First-principles data

| Crystal | Symmetry | Functional | Result |
|---|---|---|---|
| Ag2FeCrO4 | P-3m1 | r²SCAN+U | V_zz at the Ag nucleus -17.7 ×10²¹ V/m²; Ag-site field-gradient asymmetry parameter 0.00; V_zz at the Fe nucleus 3.19 ×10²¹ V/m²; Fe-site field-gradient asymmetry parameter 0.01; V_zz at the Cr nucleus 2.27 ×10²¹ V/m²; Cr-site field-gradient asymmetry parameter 0.02 |
| orthorhombic ZrRh | No. 63 | DFT-r2SCAN | V_zz at the Zr nucleus 3.82 ×10²¹ V/m²; Zr-site field-gradient asymmetry parameter 0.72; Zr quadrupolar coupling magnitude 16.3 MHz; highest ν_NQR(Zr) 4.51 MHz; V_zz at the Rh nucleus -2.71 ×10²¹ V/m²; Rh-site field-gradient asymmetry parameter 0.55 |
| trigonal LaMgIr2Ga2 | No. 164 | DFT-r2SCAN | V_zz at the La nucleus -10.8 ×10²¹ V/m²; La-site field-gradient asymmetry parameter 0.00; La quadrupolar coupling magnitude 53.9 MHz; highest ν_NQR(La) 11.6 MHz; V_zz at the Mg nucleus 0.51 ×10²¹ V/m²; Mg-site field-gradient asymmetry parameter 0.00 |
| rhombohedral Sc8Ge3PTe4 | No. 166 | DFT-r2SCAN | V_zz at the Ge nucleus 0.60 ×10²¹ V/m²; Ge-site field-gradient asymmetry parameter 0.32; Ge quadrupolar coupling magnitude 2.84 MHz; highest ν_NQR(Ge) 0.470 MHz; V_zz at the P nucleus 0.10 ×10²¹ V/m²; P-site field-gradient asymmetry parameter 0.00 |
| tetragonal Sc3ZrCu4 | No. 123 | DFT-r2SCAN | V_zz at the Zr nucleus 1.67 ×10²¹ V/m²; Zr-site field-gradient asymmetry parameter 0.00; Zr quadrupolar coupling magnitude 7.11 MHz; highest ν_NQR(Zr) 2.13 MHz |
| Ca2MgBiN | P4/mmm | DFT-r2SCAN | V_zz at the N nucleus 3.64 ×10²¹ V/m²; N-site field-gradient asymmetry parameter 0.00; N quadrupolar coupling magnitude 1.80 MHz; highest ν_NQR(N) 1.35 MHz |
| C16H13BrN4O4S | P-1 | r²SCAN+rVV10 | V_zz at the S nucleus 4.95 ×10²¹ V/m²; S-site field-gradient asymmetry parameter 0.26; S quadrupolar coupling magnitude 8.31 MHz; highest ν_NQR(S) 4.20 MHz; V_zz at the Br nucleus 74.4 ×10²¹ V/m²; Br-site field-gradient asymmetry parameter 0.05 |
| Cs2HgO2 | I4/mmm | r²SCAN+rVV10 | V_zz at the Cs nucleus 9.64 ×10²¹ V/m²; Cs-site field-gradient asymmetry parameter 0.00; Cs quadrupolar coupling magnitude 0.800 MHz; highest ν_NQR(Cs) 0.171 MHz; V_zz at the O nucleus 14.1 ×10²¹ V/m²; O-site field-gradient asymmetry parameter 0.00 |